Calculations on phosphorus on the tellurium site in Sc2SbTe (P4/mmm, #123) (substitution level 1/8) with r2SCAN yield a N(E) within ~0.4 eV of EF of 0.443 states/eV per atom.

Calculations on a neutral Pd vacancy (site 1 of 3) in Ca2Pd3AuSi4 (P-4m2) (40-atom cell) with WC yield a N(E) within ~0.4 eV of EF of 0.465 states/eV per atom.

With PBEsol, we obtain for carbon on the oxygen site (6-fold site) in SrCu2O3 (Cmmm, #65) (16.7% C-doped) a N(E) within ~0.4 eV of EF of 0.488 states/eV per atom.

With r2SCAN+SOC, we obtain for magnesium on the calcium site in CaRuZn (C2/m, #12) (substitution level 1/12) a N(E) within ~0.4 eV of EF of 0.564 states/eV per atom.

Calculations on a neutral Sc vacancy (6-fold site) in Sc4C2F (R-3m) (28-atom cell) with HSE06 yield a N(E) within ~0.4 eV of EF of 0.309 states/eV per atom.

With r2SCAN, we obtain for Zr6C3N2 (C2/m) a N(E) within ~0.4 eV of EF of 0.298 states/eV per atom.

With BEEF-vdW, we obtain for a neutral rhodium monovacancy in MnRh2TeO8 (P2/m, #10) (24-atom supercell) a N(E) within ~0.4 eV of EF of 0.400 states/eV per atom, a spin polarisation in the vicinity of the Fermi level of 28.29 %, a M_tot per cell of 3.082 μB and a largest local spin magnetic moment μ_spin of 2.629 μB.

With HISS, we obtain for SrRh4Si3 (P4/mmm) a N(E) within ~0.4 eV of EF of 0.283 states/eV per atom.

Calculations on Ti3SiN2 (P63/mmc) with r2SCAN+D3(BJ)-ATM yield a N(E) within ~0.4 eV of EF of 0.370 states/eV per atom.

With HSE06, we obtain for zinc on the gallium site (site 2 of 2) in SrPd2Ga (C2/m, #12) (substitution level 1/9) a N(E) within ~0.4 eV of EF of 0.328 states/eV per atom.

With AM05, we obtain for Ba3InGaSn2 (Imm2, #44) a N(E) within ~0.4 eV of EF of 0.472 states/eV per atom.

With HSE06, we obtain for GeSi5C2 (P3m1, #156) a N(E) within ~0.4 eV of EF of 0.132 states/eV per atom.

Calculations on Heusler ZrNi2Ga (Fm-3m) with AM05 yield a N(E) within ~0.4 eV of EF of 0.728 states/eV per atom.

With r2SCAN, we obtain for a neutral gallium interstitial in Ta6Ga5 (P63/mmc, #194) (44-atom supercell) a N(E) within ~0.4 eV of EF of 0.342 states/eV per atom.

With MS0, we obtain for barium on the magnesium site in MgRh2 (Fd-3m, #227) (substitution level 1/8) a N(E) within ~0.4 eV of EF of 0.835 states/eV per atom.

With rev-vdW-DF2, we obtain for Si6GeSn5 (Cm, #8) a N(E) within ~0.4 eV of EF of 0.133 states/eV per atom.